Computed values

HSE06+SOC gives In0.375Ga0.625N/In0.125Al0.875N on ZnO(0001) (remark: this method failed a lab check: barrier for holes) a hole barrier from the first layer into the second layer of 0.728 eV.
r2SCAN meta-GGA gives rhombohedral Ti$_2$SiC (R$\bar{3}$m, No. 166) (remark: the crystal is unstable) a −ΔE for reaction with Mg(s) of 1.85 eV per Mg atom.
r²SCAN+rVV10 predicts that hexagonal Sr(0001) on top of fcc Co(111) has a W$_{sep}$ of 2.36 J m-2, a shortest film–substrate distance of 2.95 Å and a contact potential difference V$_{CPD}$ of -2.40 eV.
r2SCAN meta-GGA gives Ti$_3$SiC$_2$/GaP(110) an interfacial energy σ of -0.765 J m-2.